We ran ωB97M-V//ωB97X-D3(BJ) on gaseous CH3OCH2C(CH3)2 (remark: not checked against measurements) and found that its first adiabatic ionization energy is 6.52 eV. We ran HSE06 on r2SCAN geometries on an O atom (bonded to 2 Ga and 2 Zn; 3.47 Å from the defect) at an O vacancy (charge 0; the missing O was bonded to 1 Ga and 3 Zn; nearest metals Zn at 1.5 Å, Ga at 1.7 Å, Zn at 2.0 Å, Zn at 3.1 Å and Zn at 3.2 Å) in gallium zinc oxide (amorphous, 1 Ga per 2 Zn) (remark: such values missed their lab check; a learned potential made the glass) and found that its C_Q(¹⁷O) is 4.51 MHz. We ran r2SCAN ΔSCF on r2SCAN+rVV10 geometries on a surface Ni atom (bonded to H and 5 Si, and to Ge of the adsorbate; 0.2 Å above the adsorbate-free surface's top heavy atom) beside intact adsorbed GeH4 on clean NiSi(010) (Pnma setting, b the shortest axis) (coverage 0.89 per nm²) (remark: its lab check passed, but had no case like this; the thin slab distorts; the surface is metastable, as it has a lower form; partly dissociated, with a bond stretched by over 18%; its calibration, in a metal, may not carry over; at best metastable, as a reacted form is lower) and found that its binding energy Eb of the nickel 2p3/2 level with respect to the Fermi energy after calibration to one experimental line is 853.26 eV. We ran DFT-r2SCAN on the Ti_Si-Nᵢ complex in 4H-SiC in P6₃mc (4H polytype, charge -1, Cs symmetry, local vibrational mode: the 4th highest of 4, in a phonon gap) (remark: its lab check passed, but had no case like this) and found that its Δω_harm (¹⁴N → ¹⁵N at the defect N) is -2.8 cm^-1. We ran harmonic transition-state theory on r2SCAN+rVV10//rev-vdW-DF2 on the reaction CHCHCHCCO* → CHCHCH* + CCO* on Cu(111) (remark: the same calculation in rev-vdW-DF2 missed its lab check on barriers) and found that its log10 of the forward rate coefficient in s⁻¹ at 200 °C is 4.8, its log10 of the forward rate coefficient in s⁻¹ at 300 °C is 6.2, its log10 of the forward rate coefficient in s⁻¹ at 400 °C is 7.2 and its log10 of the reverse reaction rate per site in s⁻¹ at unit coverages and 300 °C is 6.3. We ran r2SCAN+rVV10 on an O atom (bonded to H and C; donating 2 H bonds to O) of intact adsorbed acetylacetone (enol) on Ru(0001) slab with an ordered (2×2) overlayer of O adatoms in threefold hcp positions (¼ monolayer) (coverage 0.99 per nm²) and found that its length of the O–H bond is 0.98 Å, its length of the O–C bond is 1.31 Å, its min. donated HB length (H···O) is 1.89 Å and its Δz above the uppermost heavy atom of the adsorbate-free surface is 2.4 Å. We ran DFT-PBEsol on rock-salt LaS (r2SCAN structure) (remark: without dispersion, so weakly bound layers or chains may lie too far apart) and found that its mean Fermi velocity vF is 7.37 ×10⁵ m/s. When an O atom (neighbours Ga at 1.96 Å (which has 5 O), In at 2.04 Å (5 O), In at 2.20 Å (5 O), In at 2.24 Å (6 O)) in amorphous indium gallium zinc oxide with an atomic ratio of In:Ga:Zn = 3:1:2 (defect-free, quenched sample 4, rearranged to a lower form, 1 eV broadening, energy scale calibrated to ZnO's measured peak) is calculated with LAK with a full core hole on r2SCAN geometries (remark: such values missed their lab check; a learned potential made the glass), the leading-edge position of the O K-edge XAS at σ_abs = 0.25 Mb is 531.95 eV, the E_centroid (O K-edge XAS, 528–548 eV) is 538.49 eV, the photon energy of the 1st of 2 absorption maxima at the oxygen K edge is 535.2 eV and the energy of the 2nd of 2 maxima in the oxygen K-edge X-ray absorption spectrum is 537.5 eV. We ran r2SCAN-D4//PBE0-D3(BJ) on the gas-phase reaction SiMe3(O2CH) → SiMe3 + O2CH (remark: not checked against measurements) and found that its bond dissociation enthalpy, ΔH_298 is 468.4 kJ mol⁻¹. When the aqueous cleavage of the Si-O bond of SiF2-O in the ring SiF2O(SiH2O) (a cluster model of strained SiO2) by F⁻ (3 further explicit waters, etchant at 1 mol/L, associative path) is calculated with ωB97M-V/C-PCM//B3LYP-D4 (remark: this method missed its lab check; no saddle was found, so a constrained structure stands in for it; in ωB97M-V/SMD it lies below a neighboring minimum, so is no barrier from that side), the G_rel of the 1st TS (forming Si–F bond, 25 °C, zero at separated reactants) is 37.6 kJ mol⁻¹. We ran HISS on V_O + N near the interface of a-SiO₂ on a-InGaZnO₄ (1.3 Å into the amorphous InGaZnO4 from interface 1) (remark: one site in one model; a lower structure may be missing; the passivant doesn't stay bonded at the defect; includes a wider rearrangement of the stack; an unsure charge correction; not checked against measurements) and found that its passivation energy with respect to molecular N₂ for EF at midgap of amorphous InGaZnO₄ (exothermic < 0) is 2.62 eV and its DFT reaction energy of NH₃ passivation with 3/2 H₂ by-product, EF at mid-gap in amorphous InGaZnO₄ (negative values exothermic) is 3.85 eV. We ran r2SCAN+rVV10 on a surface Si atom (bonded to 3 O, and to Cl of the adsorbate; 1.5 Å below the adsorbate-free surface's top heavy atom) beside reacted HfCl4 (split into Cl3Hf (on O) and Cl (on Si)) on dehydrated a-SiO₂ surface carrying free OH groups (1.4 per nm²) alongside strained, exposed Si atoms (coverage 0.69 per nm²) (remark: one small patch, and a learned potential made the glass; the surface is metastable, as it has a lower form; other products may be lower) and found that its length of the shortest silicon–oxygen bond is 1.61 Å, its largest bonded Si–O distance is 1.63 Å and its interatomic distance of the Si-Cl bond (substrate to adsorbate) is 2.03 Å.